Calculated properties

Formula	System	Functional	Remark	Al 3p contribution to the orbital occupied by the extra electron in the fragmented anion [%]	r.m.s. radius of the captured electron's orbital in the anion after dissociation [Å]
gaseous AlH(NMe3)	name: hydrido(trimethylamine)aluminium	ωB97M-V//ωB97X-D3(BJ)	more diffuse functions might bind the anion more; the ion is at best metastable	98	3.0
gaseous AlH(NEtMe2)	name: (ethyldimethylamine)hydridoaluminium	ωB97M-V//ωB97X-D3(BJ)	more diffuse functions might bind the anion more; the ion is at best metastable	98	3.0